DFT results

Calculations on MgScS<sub>2</sub>(11-20) surface (R-3m) (9.0 Å thick layer) with mBEEF (remark: doubtful: it includes the strain energy of another functional's geometry) yield a surface energy of 0.94 J/m².